{"formula": "Si dangling bond (three C back bonds) near the interface of SiO2 with the polar faces of 4H-SiC", "case": "0.8 Å into the 4H-SiC from interface 1, the Si face, (0001), of 4H-SiC against SiO2, total charge 0, reaction: Si-H + H′2 → Si-H′ + HH′", "xc": "HISS", "remark": "one path at one site in one model; an end point may not be fully relaxed; the same calculation in HSE06 missed its lab check", "energy of the transition state relative to the neutral passivated site alone and H2 in the gas [eV]": 3.06}